First-principles data

HSE06-D3//r²SCAN+rVV10 predicts that CO<sub>2</sub> adsorbed on aminated monoclinic HfO<sub>2</sub>(001), with 3.8 bridging NH<sub>2</sub> and 3.8 bridging OH per nm² (coverage 0.95 per nm², reacted: CH2NO2 (with NH2 from the surface, on Hf)) (remark: not checked against measurements; the surface is metastable, as it has a lower form; other products may be lower) has a reactive chemisorption energy, gas-phase reference (negative = exothermic) of -1.20 eV.
HSE06-D3//r²SCAN+rVV10 predicts that XeF<sub>2</sub> on the 2×1 Ge(100) surface, each dimer half OH- and half H-terminated, with the OH ends all on one side of the row (coverage 0.78 per nm², reacted: split into Xe (unbound) and 2 × F (on Ge), 2 Xe-F bonds opened) (remark: not checked against measurements; other products may be lower) has a reactive chemisorption energy, gas-phase reference (negative = exothermic) of -5.51 eV.
rev-vdW-DF2 gives HBr adsorbed on a bare IrO<sub>2</sub>(110) slab (coverage 0.83 per nm², reacted: split into Br (on Ir) and H (on O), 1 Br-H bond opened) (remark: the same calculation in r2SCAN+rVV10 missed its lab check; the thin slab distorts) a reactive chemisorption energy, gas-phase reference (negative = exothermic) of -2.86 eV.
r²SCAN+rVV10 gives SiMe3Cl adsorbed on bare ZrN(100) (coverage 0.73 per nm², reacted: split into SiC3H9 (on Zr) and Cl (on Zr), 1 Si-Cl bond opened) (remark: this method missed its lab check; other products may be lower) a reactive chemisorption energy, gas-phase reference (negative = exothermic) of -2.19 eV.
r²SCAN+rVV10 predicts that TaCl<sub>5</sub> on clean Ta(110) (coverage 0.81 per nm², reacted: split into TaCl3 (on Ta) and 2 × Cl (on Ta), 2 Ta-Cl bonds opened) (remark: this method missed its lab check; other products may be lower) has a reactive chemisorption energy, gas-phase reference (negative = exothermic) of -6.63 eV.
RPBE-D3//r²SCAN+rVV10 predicts that dicobalt hexacarbonyl tert-butylacetylene adsorbed on bare β-Si3N4(0001) (coverage 0.67 per nm², reacted: split into Co2C12H9O6 (on N and Si) and H (on N), 1 C-H bond opened) (remark: not checked against measurements; the surface is metastable, as it has a lower form; other products may be lower) has a reactive chemisorption energy, gas-phase reference (negative = exothermic) of -5.83 eV.
r²SCAN+rVV10 gives Cl<sub>2</sub> adsorbed on fluorinated bixbyite Y<sub>2</sub>O<sub>3</sub>(111) with 3.1 bridging F per nm² (coverage 0.52 per nm², reacted: split into Cl (on Y) and Cl (on O), 1 Cl-Cl bond opened) (remark: not checked against measurements; other products may be lower) a reactive chemisorption energy, gas-phase reference (negative = exothermic) of -2.19 eV.
ωB97M-V//r²SCAN+rVV10 gives Hf(NMe2)4 adsorbed on bare diamond(100), with symmetric dimers (2×1) (coverage 0.99 per nm², reacted: split into HfC8H23N4 (on C) and H (on C), 1 C-H bond opened) (remark: the same calculation in r2SCAN+rVV10 missed its lab check; other products may be lower) a reactive chemisorption energy, gas-phase reference (negative = exothermic) of -6.99 eV.
HSE06-D3//r²SCAN+rVV10 predicts that SiMe3Cl adsorbed on bare rutile GeO2(110) (coverage 0.93 per nm², reacted: split into SiC3H9 (on O) and Cl (on Ge), 1 Si-Cl bond opened) (remark: not checked against measurements; depends on the slab's thickness; other products may be lower) has a reactive chemisorption energy, gas-phase reference (negative = exothermic) of -2.03 eV.
HSE06-D3//r²SCAN+rVV10 predicts that Si<sub>2</sub>H<sub>6</sub> on the 2×1 Si(100) surface, each dimer half NH<sub>2</sub>- and half H-terminated, with the NH<sub>2</sub> ends all on one side of the row (coverage 0.85 per nm², reacted: split into SiNH5 (with NH2 from the surface, unbound) and SiH3 (on Si), 1 Si-Si bond opened) (remark: not checked against measurements; other products may be lower) has a reactive chemisorption energy, gas-phase reference (negative = exothermic) of -0.76 eV.
r²SCAN+rVV10 gives SiH2Cl2 adsorbed on GaN(0001), with three F for every four top Ga atoms (coverage 0.95 per nm², reacted: split into SiH2Cl (on F and Ga) and Cl (on Ga), 1 Si-Cl bond opened) (remark: not checked against measurements; the slab has an unscreened polarization field; other products may be lower) a reactive chemisorption energy, gas-phase reference (negative = exothermic) of -1.96 eV.
HSE06-D3//r²SCAN+rVV10 gives InMe3 adsorbed on α-cristobalite SiO2(101) with 4.9 OCH3 per nm² (coverage 0.61 per nm², reacted: split into InC2H6 (on O) and C2H6 (with CH3 from the surface, unbound), 1 In-C bond opened) (remark: not checked against measurements; other products may be lower) a reactive chemisorption energy, gas-phase reference (negative = exothermic) of -2.26 eV.